First-principles data

Crystal; Symmetry; System; Method; Remark; Result
O-site Cl in amorphous Ga-Zn mixed oxide ([Ga]:[Zn] = 1:2); -; at an O site originally bonded to Ga at 1.85 Å, Zn at 2.01 Å, Zn at 2.01 Å, Zn at 2.10 Å, Fermi level at the conduction band minimum, against ½Cl2 and ½O2; HSE06; "a learned potential made the glass; not checked against measurements; one site in one model; may include the glass's own relaxation; includes a lasting rearrangement of the glass"; formation energy (charge +1) 1.95 eV
N vacancy close to the Si3N4/Al0.25Ga0.75N interface for the two polar orientations of Al0.25Ga0.75N; -; 1.5 Å into the amorphous Si3N4 from interface 1, the metal face, (0001), of Al0.25Ga0.75N against Si3N4, at a site bonded to 1 Ga + 2 Si, Fermi level at the VBM of Al0.25Ga0.75N, against N2 molecules; HSE06; "one site in one model; the defect moves or rebonds away from this site; not converged with the cell's size; not checked against measurements"; "formation energy (charge +1) -0.33 eV; formation energy (charge 0) 2.42 eV; formation energy (charge -1) 4.63 eV"
Rh(cod)Cp adsorbed on Rh(211) precovered with 1.1 (Cp) per nm²; -; 1.78 nm² cell, cod: 1,5-cyclooctadiene; RPBE//rev-vdW-DF2; the same calculation in rev-vdW-DF2 missed its lab check on clean surfaces; "formation energy (against Rh(cod)Cp(g)) 1.36 eV; change in adsorption energy from the clean surface (positive if weaker) 1.18 eV"
V_Si near the SiO2/4H-SiC(11-20) interface; -; 2.3 Å into the 4H-SiC from interface 1, at a site bonded to 4 C, Fermi level at the VBM of 4H-SiC, against Si; HISS; "one site in one model; the defect moves or rebonds away from this site; its rebonding leaves an atom further out short of a bond; not checked against measurements"; "formation energy (charge +2) 3.66 eV; formation energy (charge +1) 4.92 eV"
CHCHCC adsorbed on the Ir (100) facet; -; -; r²SCAN+rVV10//rev-vdW-DF2; the same calculation in rev-vdW-DF2 missed its lab check; formation energy (against CH4(g) and H2(g)) 3.93 eV
CH3CH2CH2 adsorbed on Al/Ru-terminated RuAl(110); -; -; RPBE//rev-vdW-DF2; the same calculation in rev-vdW-DF2 missed its lab check; formation energy (against CH4(g) and H2(g)) 2.45 eV
hydrogen interstitial close to the amorphous Al2O3/amorphous In3GaZn2O8 interface; -; 6.8 Å into the amorphous In3GaZn2O8 from interface 2, bonded to 1 O at charge +1, bonded to 1 In + 1 Zn at charge -1, Fermi level at the VBM of amorphous In3GaZn2O8, against H2 molecules; HISS; "one site in one model; its depth differs with its charge; not checked against measurements"; formation energy (charge -1) 4.05 eV
HCOO* on I-precovered Mo(110), 5.3 I nm⁻²; -; 1.12 nm² cell; optB88-vdW//rev-vdW-DF2; the same calculation in rev-vdW-DF2 missed its lab check on clean surfaces; "formation energy (against H2O(g), CH4(g) and H2(g)) 0.48 eV; change in adsorption energy from the clean surface (positive if weaker) 0.74 eV"
interstitial H in the Si3N4/Si(111) interface region; -; 5.8 Å into the Si from interface 1, bonded to 2 Si at charge +1, bonded to 1 Si at charge -1, Fermi level at the VBM of Si, against H2 molecules; HISS; "one site in one model; not checked against measurements"; "formation energy (charge +1) 0.52 eV; formation energy (charge 0) 1.67 eV; formation energy (charge -1) 2.77 eV"
an O vacancy near the interface of Al2O3 on Ge(001); -; 0.4 Å into the amorphous Al2O3 from interface 1, the upper (001) face of Ge against Al2O3, at a site bonded to 1 Al + 2 Ge, Fermi level at the VBM of Ge, against O2 molecules; r²SCAN; "one site in one model; not converged with the cell's size; not checked against measurements"; formation energy (charge 0) 3.35 eV
interstitial O near the interface of SiO2 on the polar faces of GaN; -; 0.2 Å into the GaN from interface 1, the Ga face, (0001), of GaN against SiO2, bonded to 4 Ga at charge +2, bonded to 3 Ga at charge -2, Fermi level at the VBM of GaN, against O2 molecules; HISS; "one site in one model; not converged with the cell's size; its depth differs with its charge; not checked against measurements"; "formation energy (charge -1) 2.78 eV; formation energy (charge -2) 6.01 eV"
interstitial In near the a-SiO2/a-InGaZnO4 interface (model 2); -; 3.7 Å into the amorphous SiO2 from interface 2, bonded to 4 O at charge +3, bonded to 1 O at charge +1, Fermi level at the VBM of amorphous InGaZnO4, against tetragonal In; HSE06; "one site in one model; includes a wider rearrangement of the stack; not converged with the cell's size; a hybrid's energy for a metal is a doubtful reference; not checked against measurements"; formation energy (charge +2) -5.06 eV
Me-amd adsorbed on Ru(10-15) precovered with 3.0 O per nm²; -; 1.35 nm² cell, Me-amd: N,N'-dimethylacetamidinate; r²SCAN+rVV10//rev-vdW-DF2; the same calculation in rev-vdW-DF2 missed its lab check on clean surfaces; "formation energy (against CH4(g), NH3(g) and H2(g)) 2.62 eV; change in adsorption energy from the clean surface (positive if weaker) 0.39 eV"
near-interface Ga vacancy, Al2O3 on As-terminated (001) In0.5Ga0.5As; -; 8.3 Å into the In0.5Ga0.5As from interface 1, the upper As-terminated (001) face of In0.5Ga0.5As against Al2O3, at a site bonded to 4 As, Fermi level at the VBM of In0.5Ga0.5As, against α-Ga; r²SCAN; "one site in one model; the defect moves or rebonds away from this site; not converged with the cell's size; not checked against measurements"; formation energy (charge +1) 2.72 eV
SiIN(CH3)2 adsorbate on the Si/Ti-terminated Ti5Si3(0001) facet; -; -; optB88-vdW//rev-vdW-DF2; "the same calculation in rev-vdW-DF2 missed its lab check; the program warned about an electronic state"; formation energy (against CH4(g), NH3(g), SiH4(g), HI(g) and H2(g)) -1.98 eV
O_i in low-density a-InGaZnO4 (ρ = 5.53 g/cm³); -; at a site where it rests at charge 0 as a peroxide ion, with O bonded to Zn at 2.06 Å, Ga at 2.28 Å, In at 2.38 Å, and O bonded to Zn at 2.01 Å, In at 2.19 Å, Fermi level at the conduction band minimum, against ½O2; DD-PBE0; "a learned potential made the glass; not checked against measurements, and a related check on crystals missed; one site in one model"; "formation energy (charge 0) 0.79 eV; formation energy (charge -2) -1.90 eV"
a Si vacancy near the interface of SiO2 on relaxed Si0.25Ge0.75(001); -; 1.0 Å into the Si0.25Ge0.75 from interface 1, at a site bonded to 1 Ge + 1 O + 2 Si, Fermi level at the VBM of Si0.25Ge0.75, against Si; r²SCAN; "one site in one model; includes a wider rearrangement of the stack; not checked against measurements"; formation energy (charge -1) 2.50 eV
Au on Si's site near the interface of pseudomorphic Si0.75Ge0.25 on Si(001); -; 2.1 Å into the Si0.75Ge0.25 from interface 1, at a site bonded to 4 Si, Fermi level at the VBM of Si0.75Ge0.25, against fcc Au and Si; r²SCAN; "one site in one model; not checked against measurements"; "formation energy (charge +1) 1.61 eV; formation energy (charge 0) 1.57 eV; formation energy (charge -1) 1.79 eV; formation energy (charge -2) 2.48 eV"
RhCl2* on Al/Rh-terminated RhAl(110) precovered with 5.9 AlCl/nm²; -; 1.01 nm² cell; optB88-vdW//rev-vdW-DF2; "the same calculation in rev-vdW-DF2 missed its lab check on clean surfaces; the layer rearranges into a higher form than its reference, and a lower one may exist; an adsorbed state may be short-lived"; "formation energy (against Rh(s), HCl(g) and H2(g)) 0.07 eV; change in adsorption energy from the clean surface (positive if weaker) 1.84 eV"
V_Ge near the SiO2/Si0.75Ge0.25(110) interface with Si0.75Ge0.25 coherently strained to Si; -; 4.6 Å into the Si0.75Ge0.25 from interface 2, at a site bonded to 4 Si, Fermi level at the VBM of Si0.75Ge0.25, against Ge; r²SCAN; "one site in one model; a nearby site is lower; a lower state of another sort isn't counted; not checked against measurements"; formation energy (charge 0) 3.58 eV
interstitial O near the interface of SiO2 on the polar faces of Al0.25Ga0.75N; -; 0.3 Å into the amorphous SiO2 from interface 2, the N face, (000-1), of Al0.25Ga0.75N against SiO2, bonded to 1 Ga + 1 O + 1 Si at charge +2, bonded to 1 Ga + 1 Si at charge -2, Fermi level at the VBM of Al0.25Ga0.75N, against O2 molecules; HISS; "one site in one model; not converged with the cell's size; an unsure charge correction; its depth differs with its charge; not checked against measurements"; formation energy (charge -2) 5.28 eV
atom of hydrogen bound to the silicon-terminated (10-12) face of NbSi2 already covered with 7.8 CH3 units per square nanometer; -; 1.53 nm² cell; rev-vdW-DF2; "this method missed its lab check on clean surfaces; the surface itself rearranges; may include a further rebuilding of the surface"; "formation energy (against H2(g)) -0.51 eV; change in adsorption energy from the clean surface (positive if weaker) -0.06 eV"
oxygen interstitial close to the amorphous HfO2/amorphous InGa3Zn2O8 interface; -; 6.3 Å into the amorphous InGa3Zn2O8 from interface 1, bonded to 1 Ga + 1 O at charge +1, bonded to 1 Ga + 1 In + 2 Zn at charge -2, Fermi level at the VBM of amorphous InGa3Zn2O8, against O2 molecules; HSE06; "one site in one model; not converged with the cell's size; not checked against measurements"; formation energy (charge -2) 4.98 eV
Hf(cyclo[CCHCHCHCH])Cp(NH)Cl adsorbed on Hf/N-terminated HfN(100); -; -; r²SCAN+rVV10//rev-vdW-DF2; the same calculation in rev-vdW-DF2 missed its lab check; formation energy (against Hf(s), CH4(g), HCl(g), NH3(g) and H2(g)) 5.22 eV
Al2SiO5/GaN(0001) interface with a nearby nitrogen vacancy; -; 6.1 Å into the GaN from interface 2, the N face, (000-1), of GaN against Al2SiO5, at a site bonded to 4 Ga, Fermi level at the VBM of GaN, against N2 molecules; HSE06; "one site in one model; not converged with the cell's size; an unsure charge correction; not checked against measurements"; formation energy (charge +3) -1.04 eV
V_O in a-In-Zn-O (In:Zn = 1:1); -; mean over 5 sites with 4 In around the O site, Fermi level at the conduction band minimum, against ½O2; HSE06; "a learned potential made the glass; not checked against measurements"; formation energy (charge +2) 2.35 eV
SiH3SiHSiH3 on the Co/Si-terminated (100) facet of CoSi after preadsorption of 1.9 Cp rings per nm²; -; 1.56 nm² cell; r²SCAN+rVV10//rev-vdW-DF2; "the same calculation in rev-vdW-DF2 missed its lab check on clean surfaces; the slab's lower magnetic state isn't used"; formation energy (against SiH4(g) and H2(g)) -3.63 eV
SiH3N(C(CH3)(NCH(CH3)2))(CH(CH3)2) adsorbed on Ni/Si-terminated NiSi(010) (axes b < a < c); -; -; RPBE//rev-vdW-DF2; "the same calculation in rev-vdW-DF2 missed its lab check; a lower, chelated state may have been missed; may include a sideways shift of the top layer, which this method favours"; formation energy (against CH4(g), NH3(g), SiH4(g) and H2(g)) 8.03 eV
CHCN* on Al/Cu-terminated η2-CuAl(001), Miller indices in the b < c < a setting; -; -; RPBE//rev-vdW-DF2; the same calculation in rev-vdW-DF2 missed its lab check; formation energy (against CH4(g), NH3(g) and H2(g)) 3.36 eV
titanium disilicide (TiSi2); Cmcm, no. 63; neutral vacancy on the Si sublattice, rich limits set by the pure elements or spontaneous vacancies, ignoring other compounds; RPBE on r²SCAN geometries; not checked against measurements; "formation energy (Ti-rich) 0.00 eV; formation energy (Si-rich) 0.69 eV"
interstitial H defect in the near-interface region of an amorphous HfO2/monolayer WSe2 stack; -; 4.0 Å into the amorphous HfO2 from interface 1, bonded to 1 O at charge +1, bonded to 2 Hf at charge -1, Fermi level at the VBM of monolayer WSe2, against H2 molecules; HISS; "one site in one model; not checked against measurements"; "formation energy (charge +1) -0.72 eV; formation energy (charge -1) 1.76 eV"
oxygen interstitial close to the amorphous HfO2/amorphous Al2O3 interface; -; 0.9 Å into the amorphous HfO2 from interface 1, bonded to 1 Hf + 1 O at charge +2, bonded to 2 Al + 1 Hf at charge -2, Fermi level at the VBM of amorphous HfO2, against O2 molecules; HISS; "one site in one model; includes a wider rearrangement of the stack; not checked against measurements"; formation energy (charge +2) -2.58 eV